DFT results

formula & system & functional & remark & core-level Cl 2p3/2 binding-energy shift (relative to Cl bonded to Hf in gaseous HfCl4) [eV] & initial-state part of the Cl 2p3/2 shift (relative to Cl bonded to Hf in gaseous HfCl4) [eV] & final-state (screening) part of the Cl 2p3/2 shift (relative to Cl bonded to Hf in gaseous HfCl4) [eV] \\
\hline
α-cristobalite SiO2(101) surface with 4.9 single silanol groups per nm² & Cl atom (in CHCl2HfO2; bonded to Hf; one of 2 alike) of the adsorbed product of the step O-HfCl3* + HCOOH → O-HfCl2(O2CH)* + HCl (earlier: HfCl4 binds at O-H and loses Cl as HCl), coverage 0.61 × 10¹⁴ cm⁻² & r²SCAN ΔSCF on r²SCAN+rVV10 geometries & not checked against measurements; the product may have lower forms & -1.34 & -0.78 & -0.56 \\